Simulation summary

Formula	Space group	experimental value	Method	Result
rhombohedral UMoO6 (uranyl molybdate)	R3	-	r2SCAN, of the electrons alone, at long wavelengths	double refraction 0.121; real part of the refractive index 2.744
orthorhombic AgLi2As	Cmcm	-	r2SCAN, of the electrons alone, at long wavelengths	double refraction 1.685; real part of the refractive index 4.011
monoclinic PdNa2F4	P21/c	-	r2SCAN, of the electrons alone, at long wavelengths	double refraction 0.062; real part of the refractive index 1.533
cubic TaNa3Te4	I-43m	-	r2SCAN, of the electrons alone, at long wavelengths	double refraction 0.000; real part of the refractive index 2.679
hexagonal HgCs6Se4	P63mc	-	r2SCAN, of the electrons alone, at long wavelengths	double refraction 0.017; real part of the refractive index 2.026
orthorhombic CsClF2	Pnma	-	HSE06, of the electrons alone, at long wavelengths	double refraction 0.140; real part of the refractive index 1.486
monoclinic HgRbGeF6	C2/m	-	HSE06, of the electrons alone, at long wavelengths	double refraction 0.183; real part of the refractive index 1.500
ScC2O3	C2/m	-	r2SCAN, of the electrons alone, at long wavelengths	double refraction 0.265; real part of the refractive index 1.912
tetragonal AuKS2	P4/mbm	-	r2SCAN, of the electrons alone, at long wavelengths	double refraction 1.056
orthorhombic PtK2P2	Cmcm	-	r2SCAN, of the electrons alone, at long wavelengths	double refraction 1.414; real part of the refractive index 2.870
Bi2O3	P-3m1	Bi2O3 (α, P21/c): refractive index 2.43 (at 589 nm)	r2SCAN, of the electrons alone, at long wavelengths	double refraction 0.031; real part of the refractive index 2.770
LiBr2	I4/mmm	-	r2SCAN, of the electrons alone, at long wavelengths	double refraction 0.482; real part of the refractive index 1.803
tetragonal Al2BaTe4	I422	-	r2SCAN, of the electrons alone, at long wavelengths	double refraction 0.240; real part of the refractive index 2.499
rhombohedral HfPbS3	R3c	-	r2SCAN, of the electrons alone, at long wavelengths	double refraction 0.191; real part of the refractive index 3.115
tetragonal Pb3Cs2Te3Cl2	I4/mmm	-	r2SCAN, of the electrons alone, at long wavelengths	double refraction 1.581; real part of the refractive index 3.343
triclinic BiLiCl4	P-1	-	r2SCAN, of the electrons alone, at long wavelengths	double refraction 0.193; real part of the refractive index 2.000